[transition-state theory on r2SCAN+rVV10] amorphous-phase TiSi2O6, one CO2 molecule, at one cell's bottleneck, in a ring of 7 Si and 7 O atoms, centred 1.74 Å from the nearest atom of the undisturbed glass, closest contact C to O 2.56 Å (remark: not checked against measurements; a learned potential made the glass; for the intact gas, which may also react with the glass; uncertain by an order of magnitude or more; a real film may be far more permeable): log10 permeability coefficient (mol m⁻¹ s⁻¹ Pa⁻¹) for that cell at 200 °C, dilute gas = -25.4, log10 permeability coefficient (mol m⁻¹ s⁻¹ Pa⁻¹) for that cell at 400 °C, dilute gas = -22.6, log10 permeability coefficient (mol m⁻¹ s⁻¹ Pa⁻¹) for that cell at 900 °C, dilute gas = -19.6